Calculated properties

- (010) MgCu2SiSSe3 surface (Cm), 7.9 Å slab: HSE12 electron affinity χ 3.5 eV